{"formula": "polar Pca2₁ phase of HfO₂ with 9.38 cat.% Mg and compensating vacancies on 4.69% of O sites", "case": "mechanically free, single Hf₂₉Mg₃O₆₁ SQS, monodomain, long axis as 1, polarization as 3, sign of P taken from the fluorite reference", "xc": "r2SCAN+rVV10", "elastic constant C33 without internal-strain relaxation [GPa]": 442}
{"formula": "polar Pca2₁ phase of ZrO₂ with 18.8 cat.% Lu and compensating vacancies on 4.69% of O sites", "case": "mechanically free, single Zr₂₆Lu₆O₆₁ SQS, monodomain, long axis as 1, polarization as 3, sign of P taken from the fluorite reference", "xc": "r2SCAN+rVV10", "remark": "the polar phase is strongly distorted", "elastic constant C33 without internal-strain relaxation [GPa]": 424}